According to r2SCAN, the (100) surface of TlBaVO4 in Pnma (ending in Tl over 3 O (out of VO3), V (out of VO3) and Ba2O2) has a surface energy of 0.4 J m-2.